First-principles data

monoclinic (P21/c) HfO2 with Al on 6.25% of the cation sites, Si on 3.12% of the cation sites and compensating vacancies on 1.56% of the O sites, stress-free, one quasi-random Hf29Al2SiO63 cell / DFT-r2SCAN (remark: not checked against measurements) / mean high-frequency relative permittivity: 4.39
ZrO₂:La,Ta (12.5 and 12.5 cat%, respectively) in the monoclinic P21/c phase, stress-free, Zr₂₄La₄Ta₄O₆₄ SQS supercell, one configuration / DFT-PBEsol (remark: not checked against measurements) / mean high-frequency relative permittivity: 5.38
tetragonal (P42/nmc) Hf0.5Zr0.5O2 with Sc on 6.25% of the cation sites and compensating vacancies on 1.56% of the O sites, clamped to the polar phase's (111) plane at -1% biaxial strain, in its own lowest orientation, one quasi-random Hf15Zr15Sc2O63 cell / DFT (LDA) (remark: not checked against measurements) / mean high-frequency relative permittivity: 5.38
tetragonal (P42/nmc) HfO₂:Pb with Pb at a cation-site fraction of 3.12% and compensating V_O at an O-site fraction of 1.56%, stress-free, Hf₃₁PbO₆₃ SQS supercell, one configuration / r2SCAN+rVV10 (remark: not checked against measurements; the tetragonal cell is distorted, and is tetragonal only on average) / mean high-frequency relative permittivity: 4.80
monoclinic ZrO₂ of space group P21/c doped with Al (6.25% of cation sites) and Y (6.25% of cation sites), compensated by vacancies on 3.12% of O sites, stress-free, Zr₂₈Al₂Y₂O₆₂ SQS supercell, one configuration / DFT-PBEsol (remark: not checked against measurements) / mean high-frequency relative permittivity: 5.06
tetragonal (P42/nmc) ZrO2 with S on 6.25% of the anion sites, Zr₃₂O₆₀S₄ supercell, cell shape and volume relaxed to zero stress / DFT (LDA) (remark: not checked against measurements; the tetragonal cell is distorted, and is tetragonal only on average) / mean high-frequency relative permittivity: 5.92
tetragonal (P42/nmc) HfO2 with Sr on 3.12% of the cation sites and compensating vacancies on 1.56% of the O sites, clamped to the polar phase's (001) plane at -3% biaxial strain, in its own lowest orientation, one quasi-random Hf31SrO63 cell / r2SCAN+rVV10 (remark: not checked against measurements; the tetragonal cell is distorted, and is tetragonal only on average) / mean high-frequency relative permittivity: 4.70
tetragonal (P42/nmc) Hf0.5Zr0.5O2 with Y on 12.5% of the cation sites and W on 6.25% of the cation sites, stress-free, one quasi-random Hf13Zr13Y4W2O64 cell / DFT-r2SCAN (remark: not checked against measurements; the tetragonal cell is distorted, and is tetragonal only on average) / mean high-frequency relative permittivity: 4.82